HSE06+D3 run on ScLuTe2BrCl in Pmm2, biaxially strained by +3% in the (001) plane finished: longest Lu–neighbour distance in the first coordination sphere = 3.046 Å, (001) out-of-plane strain = -1.302 %
r²SCAN run on lutetium oxide LuO3 in Cmcm, biaxially strained by +2% in the (001) plane finished: longest Lu–neighbour distance in the first coordination sphere = 2.199 Å, (001) out-of-plane strain = -1.396 %
HSE06 run on lutetium titanium oxide Lu2Ti2O7 in C2/m, uniaxial [001] strain of +1.5% finished: longest Lu–neighbour distance in the first coordination sphere = 2.264 Å, average transverse strain = -0.492 %
r²SCAN run on yttrium lutetium zirconium phosphide YLu3Zr2P6 in Amm2, biaxially strained by -1.5% in the (010) plane finished: longest Lu–neighbour distance in the first coordination sphere = 2.739 Å, (010) out-of-plane strain = 0.355 %